Computed values

formula  space group  theory  result
Sr2ZnGeSi2  P63/mmc  r2SCAN  DOS at EF 0.33 per eV per atom
CuScSnSeS2  Cmcm  r2SCAN  Vzz(Cu) 2.77 ×10²¹ V/m²; asymmetry parameter η of the Cu EFG tensor 0.74; modulus of the copper nuclear quadrupole coupling e²Qq/h 14.7 MHz; highest zero-field quadrupole resonance frequency of the Cu nuclei 8.01 MHz; Vzz(Sc) 1.27 ×10²¹ V/m²; asymmetry parameter η of the Sc EFG tensor 0.29
PdZnCl₅  C2/c  r2SCAN  shortest Pd–Cl bond length 2.32 angstrom; shortest Zn–Cl bond length 2.37 angstrom
Al₉Co₄Sc₁₁  Cmmm  r2SCAN  largest spin magnetic moment in an atom-centered sphere 0.86 μ_B; relative energy of the lowest-lying non-altermagnetic spin structure (lowest altermagnet taken as zero) -6.6 meV per magnetic atom
C28H26CuN4O10  P-1  r²SCAN+rVV10  μ_0M_s 0.017 T
Sr3In2GeSi  Imm2  r2SCAN  partial DOS of Sr 4d states at EF per eV and Sr atom 0.31; partial DOS of In 5s states at EF per eV and In atom 0.033; partial DOS of In 5p states at EF per eV and In atom 0.22; partial DOS of Ge 4s states at EF per eV and Ge atom 0.002; partial DOS of Ge 4p states at EF per eV and Ge atom 0.16; partial DOS of Si 3p states at EF per eV and Si atom 0.16
Ag₃YCa₂  P4/mmm  r2SCAN  formation energy per atom -0.3 eV atom⁻¹
Pb₂Cs₃F₇  I4/mmm  r2SCAN  calculated Eg^dir 3.56 eV; calculated band gap with SOC 2.64 eV
TlNaFr₂I₆  Fm3̄m  r²SCAN+rVV10 shifted to the HSE06 gap  linear absorption coefficient (direct transitions, 589 nm) 11 per μm; ideal solar cell efficiency η (thickness L = 0.5 μm, direct absorption) 15.9 %
Mg2TiSnO6  R3  r2SCAN  bulk modulus B 183 GPa
BeKSbSe₃  P2₁/m  r²SCAN+rVV10  density of states effective mass for electrons 1.8 mₑ; CB effective density of states at 300 K 6e+19 per cm³; CB1–CB2 separation 0.48 eV; mh 1.0 mₑ; hole DOS mass mdh 3.0 mₑ; 300 K effective density of valence-band states NV 1.3e+20 per cm³
Ir₆MnTi₅  P2/m  r2SCAN  plasma frequency ωp 2.60 eV; root mean square (RMS) electron velocity on the Fermi surface 2.34 ×10⁵ m/s; ρ0 × λ 19.4 ×10⁻¹⁶ Ω m²; lowest plasma frequency ωp 2.30 eV; largest intraband plasma frequency 3.05 eV; resistivity–mean free path product along the best axis 14.1 ×10⁻¹⁶ Ω m²
Pu₂BiK₃O₉  Cm  r²SCAN shifted to the HSE06 gap  calculated offset of the absorption onset above the band gap 0.18 eV; optical absorption edge at 10 μm⁻¹ (direct transitions only) 2.27 eV; linear absorption coefficient (direct transitions, 589 nm) 0.00 per μm; ideal solar cell efficiency η (thickness L = 0.5 μm, direct absorption) 16.9 %
CoLuH₃  Cmcm  r2SCAN  Néel temperature TN 334 K; T_MFA 710 K; Weiss temperature θW -736 K; width of the magnon spectrum 453 meV; maximum magnon propagation speed 220 km s⁻¹
La₄B₆O₁₅  C2/c  r²SCAN shifted to the HSE06 gap  refractive index n (λ → ∞) 1.84; ε_inf 3.38; n at 589 nm 1.86; static electronic birefringence 0.029; birefringence Δn at 589 nm 0.031; constringence 62
Sr2OsN2  C2/m  r2SCAN  shortest Os–N bond length 1.86 angstrom; shortest Sr–N bond length 2.53 angstrom